the gas-phase ligand exchange Pt(MeCp)(CH3)3 + SiH2Cl2 → Pt(MeCp)(CH3)2Cl + SiH2ClCH3 by ωB97X-D3(BJ) → activation entropy at 298 K and 1 bar (from separated reactants, singlet path) -195.1 J/(mol K), zero-point contribution to the activation enthalpy (from separated reactants, singlet path) 3.9 kJ/mol
gas-phase silylation reaction TaI₅ + SiH₄ → Ta(SiH₃)I₄ + HI by ωB97X-D3(BJ) → activation entropy at 298 K and 1 bar (from separated reactants, singlet path) -145.0 J/(mol K), zero-point contribution to the activation enthalpy (from separated reactants, singlet path) 0.2 kJ/mol
gas-phase silylation Ta((CH3)3CN)(N(CH3)2)3 + Si2H6 → Ta((CH3)3CN)(N(CH3)2)2(SiH3) + SiH3N(CH3)2 by ωB97X-D3(BJ) → activation entropy at 298 K and 1 bar (from separated reactants, singlet path) -207.4 J/(mol K), zero-point contribution to the activation enthalpy (from separated reactants, singlet path) 13.6 kJ/mol
gas-phase reaction MoOF4 + Si(OOH)(OSiH3)3 → MoO(OOSi(OSiH3)3)F3 + HF, second reactant: a molecular model of a hydroperoxide; surface modeled: silica by ωB97X-D3(BJ) (remark: another of the model's groups binds in the highest saddle, which may lie too low) → activation entropy at 298 K and 1 bar (from separated reactants, singlet path) -214.7 J/(mol K), zero-point contribution to the activation enthalpy (from separated reactants, singlet path) -2.9 kJ/mol
gas-phase reaction Hf(CH3O)3Cp + Si(NH2)4 → Hf(NHSi(NH2)3)(CH3O)3 + CpH, second reactant: a molecular model of an amino group; surface modeled: silicon nitride by ωB97X-D3(BJ) (remark: another of the model's groups binds in the highest saddle, which may lie too low) → activation entropy at 298 K and 1 bar (from separated reactants, singlet path) -197.5 J/(mol K), zero-point contribution to the activation enthalpy (from separated reactants, singlet path) -8.8 kJ/mol
Nb(CH₃O)₅ + Si₂H₆ → NbH(CH₃O)₄ + CH₃OSiH₂SiH₃ (gas-phase ligand exchange) by ωB97X-D3(BJ) → activation entropy at 298 K and 1 bar (from separated reactants, singlet path) -194.3 J/(mol K), zero-point contribution to the activation enthalpy (from separated reactants, singlet path) 9.8 kJ/mol
the gas-phase silylation Ta(N(CH3)2)5 + SiH4 → Ta(N(CH3)2)4(SiH3) + HN(CH3)2 by ωB97X-D3(BJ) → activation entropy at 298 K and 1 bar (from separated reactants, singlet path) -153.5 J/(mol K), zero-point contribution to the activation enthalpy (from separated reactants, singlet path) 4.9 kJ/mol
the gas-phase reaction SiCl3(CH2CH2CH3) + Si(O)(OSiH3)3 → SiCl3(CH2CHCH3) + Si(OH)(OSiH3)3, second reactant: a molecular model of a non-bridging oxygen, which is an Si-O radical; surface modeled: silica by ωB97X-D3(BJ) → activation entropy at 298 K and 1 bar (from separated reactants, doublet path) -220.4 J/(mol K), zero-point contribution to the activation enthalpy (from separated reactants, doublet path) -2.5 kJ/mol
gas-phase silylation reaction SiCl₄ + SiH₄ → SiH₃SiCl₃ + HCl by ωB97X-D3(BJ) → activation entropy at 298 K and 1 bar (from separated reactants, singlet path) -124.7 J/(mol K), zero-point contribution to the activation enthalpy (from separated reactants, singlet path) -1.2 kJ/mol
Si(OCH₃)₄ + SiH₂Cl₂ → SiCl(OCH₃)₃ + SiH₂ClOCH₃ (gas-phase ligand exchange) by ωB97X-D3(BJ) → activation entropy at 298 K and 1 bar (from separated reactants, singlet path) -207.0 J/(mol K), zero-point contribution to the activation enthalpy (from separated reactants, singlet path) 7.9 kJ/mol
gas-phase abstraction Ir(EtCp)(chd) + OH → Ir(cyclo[C(CH2CH2)CHCHCHCH])(chd) + H2O, chd: 1,3-cyclohexadiene by ωB97X-D3(BJ) → activation entropy at 298 K and 1 bar (from separated reactants, doublet path) -148.3 J/(mol K), zero-point contribution to the activation enthalpy (from separated reactants, doublet path) -4.3 kJ/mol
gas-phase abstraction Ir(EtCp)(cod) + H → Ir(cyclo[CH2CH2CHCHCH2CHCHCH])(EtCp) + H2, cod: 1,5-cyclooctadiene by ωB97X-D3(BJ) → activation entropy at 298 K and 1 bar (from separated reactants, doublet path) -95.8 J/(mol K), zero-point contribution to the activation enthalpy (from separated reactants, doublet path) -6.6 kJ/mol
gas-phase protolysis Rh(C2H4)2Cp + N2H4 → Rh(NH2NH)(C2H4)2 + CpH by ωB97X-D3(BJ) → activation entropy at 298 K and 1 bar (from separated reactants, singlet path) -182.3 J/(mol K), zero-point contribution to the activation enthalpy (from separated reactants, singlet path) -8.4 kJ/mol
gas-phase ligand exchange GeCl4 + Al(N(CH3)2)3 → GeCl3N(CH3)2 + Al(N(CH3)2)2Cl by ωB97X-D3(BJ) → activation entropy at 298 K and 1 bar (from separated reactants, singlet path) -172.0 J/(mol K), zero-point contribution to the activation enthalpy (from separated reactants, singlet path) 2.8 kJ/mol
the gas-phase abstraction SiH2Cl2 + CF3 → SiHCl2 + CHF3 by ωB97X-D3(BJ) → activation entropy at 298 K and 1 bar (from separated reactants, doublet path) -129.7 J/(mol K), zero-point contribution to the activation enthalpy (from separated reactants, doublet path) -7.5 kJ/mol
gas-phase proton-transfer reaction TiF₄ + CH₃OH → Ti(CH₃O)F₃ + HF by ωB97X-D3(BJ) → activation entropy at 298 K and 1 bar (from separated reactants, singlet path) -142.8 J/(mol K), zero-point contribution to the activation enthalpy (from separated reactants, singlet path) -4.6 kJ/mol
conversion of CuCl(g) and SiCl₃(g) into Cu(g) and SiCl₄(g) via abstraction by ωB97X-D3(BJ) → activation entropy at 298 K and 1 bar (from separated reactants, doublet path) -151.4 J/(mol K), zero-point contribution to the activation enthalpy (from separated reactants, doublet path) 2.4 kJ/mol